## ZrInN2 (#129), 2:2 superlattice
r2SCAN meta-GGA results
phonon-limited in-plane resistivity ρab at 300 K: 26.71 uOhm cm
ρph(300 K) along c: 133.2 uOhm cm
λ: 0.722
electron MFP at 300 K: 12.96 nm